DFT results

Ba2GaBi5 (I4mm); TM; density of states within about 0.4 eV of the Fermi level 0.521 states/eV per atom
Ba2MgGa4Al3 (P-4m2), neutral Mg-on-Ba antisite, 30-atom cell, from the pure elements; GGA-PBEsol; defect formation energy 2.39 eV